Computed values

SrHfRh2 [P4/mmm]; r2SCAN; bulk modulus: 104 GPa
Mg2VBr6 [C2/m]; HSE06; largest absolute integrated magnetization in any V atomic sphere: 2.58 μ_B
BiLaPt [#186]; r2SCAN+rVV10; average Bader volume of La: 22.3 Å3; average Bader volume of Pt: 27.6 Å3; average Bader volume of Bi: 28.3 Å3
KMgS3Y [#11]; r2SCAN+rVV10; electron effective mass m*: 0.68 m₀